Y3Ni2CuAl3 (space group P-62m)
functional: LDA
D(E) averaged from about 0.2 eV below to about 0.2 eV above E_F: 0.686 states/eV per atom